{"formula": "AlN", "sg": "P63mc, hexagonal", "case": "As on N's site at the threading mixed (a+c) dislocation, Burgers vector b = 1/3⟨11-23⟩, ξ ∥ [0001], glide plane (1-100), most stable core structure found, defect spacing of 10.0 Å along the dislocation line", "xc": "r2SCAN", "remark": "this method missed its lab check in Si; the core shifts or is rebuilt, so it depends on the defects' spacing; may not be converged with the cell's size", "segregation energy to the dislocation for charge state 0, sign chosen so that positive means attraction [eV]": 3.57, "segregation energy to the dislocation for charge state +2, sign chosen so that positive means attraction [eV]": 6.82, "segregation energy to the dislocation for charge state +1, sign chosen so that positive means attraction [eV]": 4.94}
{"formula": "diffusion of Fe along the boundary of a Σ7 (321)[-111] symmetric tilt bicrystal of fcc Al", "xc": "r2SCAN", "remark": "this method missed its lab check; metastable, as the host can rebuild around the defect", "segregation energy from the Al lattice interior, most stable bulk site as reference (negative = stable segregation) [eV]": -0.67}
{"formula": "beta-Si3N4", "sg": "P63/m, hexagonal", "case": "complex formed by a N-site vacancy and a C dopant on a Si site, N site, CN = 3 (Si), d_avg = 1.74 Å, M = 0 μB (q = -1), 1 μB (q = -2), metastable at q = -2", "xc": "DD-r²SCAN", "mass-weighted displacement ΔQ between charge states -1 and -2 [amu^½ Å]": 1.91, "maximum ionic displacement between the -1 and -2 charge states [angstrom]": 0.25}
{"formula": "a-In–Ga–Zn–O with cation ratio In:Ga:Zn = 1:2:1", "case": "In atom (with a share of the trapped electrons; neighbours O at 2.06, 2.14, 2.26 and 2.35 Å; nearest metal Ga at 2.60 Å; 3.8 Å from the defect) at interstitial H (charge -1; as a hydroxyl; nearest metals Zn at 2.3 Å, Zn at 2.4 Å, Zn at 2.6 Å, Ga at 2.8 Å and Ga at 3.5 Å)", "xc": "HSE06 on r²SCAN geometries", "remark": "such values missed their lab check, which had only other elements; a learned potential made the glass; metals trap two of the electrons, and in HSE06 such forms are almost never as stable as charge +1; includes a lasting rearrangement of the glass", "C_Q(¹¹⁵In) [MHz]": -388, "electric-field-gradient (EFG) asymmetry η": 0.58}
{"formula": "wurtzite BeO", "case": "Li dopant on a Be site, total spin moment of 1 μB in the 0 charge state and 0 μB in the -1 charge state", "xc": "HISS", "mass-weighted displacement ΔQ between charge states 0 and -1 [amu^½ Å]": 1.15, "maximum ionic displacement between the 0 and -1 charge states [angstrom]": 0.25}
{"formula": "H-covered GaP(001)-2×2", "case": "neutral Be atom on Ga's site, one H adsorbed on each dimer, 1.18 nm² slab cell", "xc": "r²SCAN+rVV10", "remark": "this method missed its lab check; may include the trapping of the dopant's carrier", "segregation energy from the tenth atomic layer to the second atomic layer (negative if favourable) [eV]": 0.09, "segregation energy from the tenth atomic layer to the fourth atomic layer (negative if favourable) [eV]": -0.11, "segregation energy from the tenth atomic layer to the sixth atomic layer (negative if favourable) [eV]": 0.03, "segregation energy from the tenth atomic layer to the eighth atomic layer (negative if favourable) [eV]": -0.01}
{"formula": "Si-O bond breaking by H2O in the water-solvated Si(OH)F2-OSiH3 cluster model of SiO2", "case": "1 further explicit water, in pure water, an alternative to the lowest path found, associative path", "xc": "r²SCAN-D4/SMD//B3LYP-D4", "remark": "this method missed its lab check", "ΔG‡ at 25 °C (maximum rise in G from the reactants or any prior minimum) [kJ mol⁻¹]": 56.2}
{"formula": "GaAs", "sg": "F-43m, cubic", "case": "Au on Ga's site at the As core of the Lomer edge dislocation, Burgers vector 1/2⟨110⟩, line along ⟨110⟩, glide plane (001), core structure: 5/7 ring, one defect per 16.0 Å of line", "xc": "r2SCAN", "remark": "this method missed its lab check in Si; includes the potential of a charged line, which depends on the cell; the crystal between the cell's cores is strongly sheared", "defect–dislocation binding energy at E_F = E_V + 0.24 eV, positive for attraction [eV]": 1.41, "defect–dislocation binding energy at E_F = E_V + 0.37 eV, positive for attraction [eV]": 1.57}
{"formula": "reaction Zr(CH3)2(Cp)* → Zr(CH3)2* + (Cp)* on Si-terminated ZrSi2(021) (axes c < a < b)", "xc": "rev-vdW-DF2", "remark": "this method puts whole depositions too far uphill", "energy change of the surface reaction, each species adsorbed on its own [eV]": 0.76}
{"formula": "H-covered Ge(001)-2×1", "case": "reaction CH3(g) + H* → CH4(g) (abstraction by a radical) at a surface Ge atom, 2.56 nm² cell", "xc": "transition-state theory on r²SCAN+rVV10", "remark": "this method missed its lab check on barriers", "log10 of the rate in s⁻¹ per unoccupied site for gas-phase reactant at 1 Torr crossing the barrier at 300 °C": 4.2, "log10 of the rate in s⁻¹ per unoccupied site for gas-phase reactant at 1 Torr crossing the barrier at 400 °C": 4.3, "log10 of the rate in s⁻¹ per unoccupied site for gas-phase reactant at 1 Torr crossing the barrier at 500 °C": 4.3}
{"formula": "[TiF5(OH)]²⁻, H⁺/[TiF5(H2O)]²⁻ couple in aqueous solution", "xc": "ωB97M-V/SMD//B3LYP-D4 with no outer waters", "remark": "this method missed its lab check; the method's mean absolute error on like measurements is 0.49 V", "standard half-cell reduction potential versus SHE [V]": -0.48}
{"formula": "initially adsorbate-free monoclinic ZrO2(001) (restructured, HCl uptake of 8.4 molecules nm⁻²)", "case": "simulation cell with a 1.07 nm² cross-section parallel to the surface", "xc": "HSE06//r²SCAN+rVV10", "remark": "a rebuilt layer, which a real surface needn't reach", "valence band maximum of the slab's upper half relative to vacuum [eV]": -8.85, "conduction band minimum of the slab's upper half relative to vacuum [eV]": -4.12}
{"formula": "α-cristobalite SiO2(101) with 4.9 single silanols per nm²", "case": "C atom (in C4H10O2Sb; bonded to 2 H, O and C; C-O 1.43 Å, C-C 1.51 Å) of the adsorbed product of the step O-H* + Sb(OEt)3 → O-Sb(OEt)2* + EtOH, coverage 0.61 per nm²", "xc": "r²SCAN+rVV10", "remark": "the product may have lower forms", "smallest bond length d(C–H) [angstrom]": 1.09, "distance from C to its farthest bonded H neighbor [angstrom]": 1.10, "height h above the top non-H atom of the adsorbate-free slab [angstrom]": 1.9}
{"formula": "In-Zn-O in the amorphous phase (In:Zn at. ratio 1:2)", "case": "O atom (bonded to 2 In and 2 Zn at 1.99 to 2.16 Å) (the lower in coupling of 2 such), quenched structure 3, no defects", "xc": "HSE06 on r²SCAN geometries", "remark": "such values missed their lab check; a learned potential made the glass", "¹⁷O quadrupolar coupling constant C_Q [MHz]": 1.27}
{"formula": "reaction Rh(CH2CHCH2)3(g) + 9/4 chd(g) → Rh(s) + 15/4 C6H6(g) + 21/4 H2(g)", "case": "chd: 1,3-cyclohexadiene", "xc": "rev-vdW-DF2", "remark": "this method missed its lab check, putting depositions too far uphill", "ΔE_elec of reaction [eV]": -1.32, "free energy of reaction, ΔG_r, at 200 °C and a partial pressure of 1 bar for each gas [eV]": -5.50, "free energy of reaction, ΔG_r, at 300 °C and a partial pressure of 1 bar for each gas [eV]": -6.16, "free energy of reaction, ΔG_r, at 400 °C and a partial pressure of 1 bar for each gas [eV]": -6.84}
{"formula": "gaseous TeHCl", "case": "name: chlorohydridotellurium", "xc": "binary-encounter-Bethe (BEB) theory on G0W0 levels//ωB97X-D3(BJ)", "remark": "not checked against measurements", "total electron impact ionisation cross-section at 10 eV [Å²]": 0.340, "total electron impact ionisation cross-section at 12 eV [Å²]": 0.941, "total electron impact ionisation cross-section at 15 eV [Å²]": 2.48, "total electron impact ionisation cross-section at 20 eV [Å²]": 4.84, "total electron impact ionisation cross-section at 30 eV [Å²]": 7.66, "total electron impact ionisation cross-section at 50 eV [Å²]": 9.33}
{"formula": "amorphous In-Ga oxide (In:Ga = 1:2)", "case": "In atom (bonded to 5 O; 3.80 Å from the defect) at interstitial H (charge -1; as H on metal; nearest metals Ga at 1.5 Å, Ga at 2.8 Å, Ga at 3.0 Å, Ga at 3.3 Å and In at 3.4 Å)", "xc": "LAK on r²SCAN geometries", "remark": "such values missed their lab check, which had only other elements; a learned potential made the glass; usually not the lowest form at this charge", "C_Q(¹¹⁵In) [MHz]": -239}
{"formula": "reaction in which the HF2⁻ anion, accompanied by the NH4⁺ cation, splits the Si–O bond of Si(OSiH3)(CH3)2–OSiH3 (a cluster model of a low-permittivity organosilicate) in water", "case": "3 extra explicit H2O, [preassociated etchant] = 1 M, associative mechanism", "xc": "ωB97M-V/SMD//B3LYP-D4", "remark": "this method missed its lab check", "relative Gibbs energy of the pre-reactive complex (25 °C, separated reactants as zero) [kJ mol⁻¹]": 28.8, "ΔG‡(TS1) vs. separated reactants (Si–F formation + H transfer, 25 °C) [kJ mol⁻¹]": 77.6, "ΔG_IM relative to the sum of the isolated reactants (adduct intermediate, T = 25 °C) [kJ mol⁻¹]": 65.1, "Gibbs free energy ΔG at 25 °C of the second transition state, involving cleavage of the Si–O bond and 2 hydrogen transfers, referenced to infinitely separated reactants [kJ mol⁻¹]": 75.4, "relative Gibbs energy of the post-reaction complex (25 °C, separated reactants as zero) [kJ mol⁻¹]": 32.1}
{"formula": "2H-MoTe2 (P63/mmc) substitutionally doped with selenium to 2.6×10²⁰ cm⁻³ (1% of the tellurium sites)", "case": "layered bulk, periodic dopants (q = 0), undoped r2SCAN+rVV10 cell, w/o SOC", "xc": "r²SCAN on r²SCAN+rVV10 geometries", "remark": "the same calculation in HSE06 missed its lab check", "calculated dopant-induced band-gap change ΔE_g between host-derived band edges [eV]": 0.001}
{"formula": "water-solvated [Pd(C2H4NO2)2] complex", "case": "square planar, singlet, ligand bound by 2 amine N and 2 carboxyl O; ligand, in any protonation state: glycinate", "xc": "B3LYP-D4/C-PCM with no outer waters", "nitrogen–hydrogen bond length for the most positive hydrogen [angstrom]": 1.024, "ZPE correction [kJ mol⁻¹]": 373.5, "Pd coordination number": 4}
{"formula": "a Si vacancy near the interface of Si3N4 on Si(111)", "case": "4.6 Å into the Si from interface 1, at a site bonded to 4 Si", "xc": "TASK", "remark": "one site in one model; a nearby site is lower; a lower state of another sort isn't counted; the same calculation in HSE06 missed its lab check", "effective Hubbard correlation energy U of the defect at charge +1 [eV]": 0.35, "effective Hubbard correlation energy U of the defect at charge 0 [eV]": 0.95}
{"formula": "6-fold site of α-AlF3(01-12)", "case": "reaction Al* + NH3(g) → Al(NH3)* at a top Al atom (originally bonded to 6 F), simulation cell with a 1.92 nm² cross-section parallel to the surface", "xc": "HSE06-D3(BJ)//r²SCAN+rVV10", "remark": "not checked against measurements; a state may be metastable", "ΔE of ligand uptake [eV]": -1.78}
{"formula": "Ga-Zn-O in the amorphous phase (Ga:Zn at. ratio 1:5)", "case": "O atom (bonded to 1 Ga and 3 Zn; 2.78 Å from the defect) (the higher in shift of 2 such) at an O vacancy holding one H (charge -1; as H on metal; the missing O was bonded to 2 Ga and 1 Zn; nearest metals Ga at 1.6 Å, Zn at 2.0 Å, Ga at 2.9 Å, Zn at 3.0 Å and Zn at 3.3 Å)", "xc": "r2SCAN", "remark": "not checked against measurements; a learned potential made the glass; metals trap two of the electrons, and in HSE06 such forms are almost never as stable as charge +1; without the cell's charged background, about 0.2 eV higher per unit of positive charge; with the core hole its sign may differ", "initial-state O 1s binding energy relative to the average for oxygen in the defect-free film [eV]": 0.63, "initial-state O 1s core-level shift (CLS) from the same atom's binding energy in the pristine structure [eV]": 0.03}
{"formula": "Sn at the Σ3 (112)[1-10] symmetric tilt grain boundary in fcc Ir", "case": "most stable site, one solute atom per 0.72 nm²", "xc": "r2SCAN", "shortest Sn-Ir distance from the solute [angstrom]": 2.65, "Bader charge on the Sn solute atom [e]": 1.11, "V_Vor(Sn solute) [Å³]": 16.3}